Within r2SCAN meta-GGA, a neutral He interstitial in VMnAl2 in P4/mmm (32-atom cell) (remark: doubtful) is found to have a largest shift of a host atom of 0.215 Å.